Computed values

CoNi2Sn4 (C2/m) | a calculation of the electrons' pair interaction (RPA screening on LDA's bands, with Morel-Anderson retardation) | Morel–Anderson pseudopotential for 25 meV phonons: 0.11